Task: estimate the PBEsol result for F_i at the Σ9(221)[1-10] STGB in RuAl (CsCl type) (1.25 solute atoms per nm²) (remark: not checked against measurements).
Answer: segregation energy relative to the equivalent site in bulk RuAl (negative if bound), most stable site -2.63 eV